Crystal, Case, Method, Remark, Result
Ru(0001) with 1 ML of H in fcc sites, "C atom (in a molecule with no bond to the surface; bonded to 3 C and Ru; one of 2 alike) of intact adsorbed Ru(EtCp)2, surface concentration Γ = 0.99 nm⁻²", r2SCAN+rVV10, -, shortest C–C bond 1.43 Å; longest C-C bond distance 1.49 Å; d(C–Ru) 2.19 Å; height relative to the topmost heavy atom of the surface before adsorption 4.7 Å
hydroxylated monoclinic ZrO2(-111) surface (4.5 bridging OH/nm²), "C atom (bonded to 3 C and Pt) of intact adsorbed Pt(MeCp)Me3, surface concentration Γ = 0.75 nm⁻²", r2SCAN+rVV10, -, shortest C–C bond 1.41 Å; longest C-C bond distance 1.49 Å; d(C–Pt) 2.37 Å; height relative to the topmost heavy atom of the surface before adsorption 2.3 Å
"SiO2(101) (α-cristobalite, single SiOH: 4.9 nm⁻²)", "C atom (in C7H9O3Ru; bonded to 3 C and Ru) of the adsorbed product of the step O-Ru(EtCp)* + O3 → O-Ru(EtCpO3)* (earlier: Ru(EtCp)(dmpd) binds at O-H and loses dmpd as Hdmpd; dmpd = 2,4-dimethylpentadienyl), surface concentration Γ = 0.61 nm⁻²", r2SCAN+rVV10, the product may have lower forms, shortest C–C bond 1.45 Å; longest C-C bond distance 1.51 Å; d(C–Ru) 2.10 Å; height relative to the topmost heavy atom of the surface before adsorption 2.2 Å
"O-covered Mo(110) (0.50 ML, threefold sites, 2×1)", "C atom (in C11H19O2; bonded to 4 C; one of 2 alike) of reacted 2,2,6,6-tetramethyl-3,5-heptanedione (enol) (split into C11H19O2 (on Mo) and H (on O)), surface concentration Γ = 0.55 nm⁻²", r2SCAN+rVV10, other products may be lower, shortest C–C bond 1.52 Å; longest C-C bond distance 1.54 Å; height relative to the topmost heavy atom of the surface before adsorption 2.8 Å